Calculated properties

At the r2SCAN+rVV10//rev-vdW-DF2 level, Al(CH3CH(CH2)CH3)3 adsorbed on Al/Ni-terminated NiAl(110) precovered with 1.2 iPr-amd per nm² (1.64 nm² cell, iPr-amd: N,N'-diisopropylacetamidinate) (remark: a rough estimate, and no saddle; the path's top lies elsewhere) shows an energy to press the molecule through the layer, relative to the gas of 0.81 eV.